First-principles data

Cd7Se6Te in R3m, #160, Vac_Cd⁰ (site 7 of 7), supercell size: 42 atoms, reference: pure elements | DFT (r2SCAN) | formation enthalpy: 3.80 eV
Ga3Zn6Sr2 in P-62m, #189, (10-10) facet, t_film = 20.0 Å | r2SCAN+D3(BJ)-ATM (remark: doubtful: it includes the strain energy of another functional's geometry) | E_surf: 0.88 J/m^2
AuMoZr2 in P4/mmm, #123 | DFT (r2SCAN) | a-axis lattice constant: 3.415 Å | cell parameter along the c axis: 6.583 Å
NpCl4 in I41/amd, (110) surface, 14.5 Å film | DFT-PBEsol (remark: doubtful) | calculated bandgap energy: 0.00 eV